Computed values

| Crystal | Space group | Theory | Polycrystalline transverse sound velocity [km s⁻¹] | Debye temperature (elastic) [K] |
|---|---|---|---|---|
| CrMo3FeCoB4 | Pm, #6 | SevenNet-l3i5 (machine-learned potential) | 3.698 | 570.9 |
| ordered SiTe0.5S1.5 | C2, #5 | SevenNet-l3i5 (machine-learned potential) | 2.228 | 246.9 |